[PBEsol] tetragonal Fe2CoAl4 in I4/mmm, In_Al defect, 1 in 16: energy of substitution = 1.4 eV
[PET-OMAD-S (machine-learned potential)] tetragonal ditantalum silicide (Ta2Si) in I4/mcm, Be_Si defect, 1 in 8: energy of substitution = 0.8 eV
[PBEsol] trigonal Sc2Ir3Ga in P-3m1, Sn_Ga defect, 1 in 6: energy of substitution = 0.7 eV
[r2SCAN+rVV10+SOC] monoclinic Y2Ir3Si5 in C2/c, In_Si defect (site 3 of 3), 1 in 20 (remark: doubtful: it includes the strain energy of another functional's geometry): energy of substitution = 1.7 eV
[BEEF-vdW] rhombohedral HfPd4Al3 in R-3m, Nb_Hf defect, 1 in 4: energy of substitution = 1.3 eV
[r2SCAN] orthorhombic Ga6PSb5 in Pmm2, In_Ga defect (site 3 of 4), 1 in 24: energy of substitution = 0.2 eV
[PBEsol] cubic MoCr4Pt in F-43m, Mn_Cr defect, 1 in 16: energy of substitution = -0.3 eV
[r2SCAN+D3(BJ)] trigonal Pt5S5Se3Te2 in P3m1, Bi_Se defect (site 1 of 3), 1 in 9: energy of substitution = 0.6 eV
[r2SCAN] YNiSn in P31m, In substituting for Sn, 1 in 9: energy of substitution = 0.4 eV
[HSE06] monoclinic lanthanum sesquiselenide (La2Se3) in P21/m, As_Se defect (4-fold site), 1 in 24: energy of substitution = 2.5 eV
[optB88-vdW] InGa4N5 in Cm, Mn substituting for Ga (site 3 of 4), 1 in 12 (remark: doubtful: it includes the strain energy of another functional's geometry): energy of substitution = 1.4 eV
[HSE06] Sn4AsSeS2 in P2/m, I substituting for S (site 1 of 2), 1 in 8: energy of substitution = 0.5 eV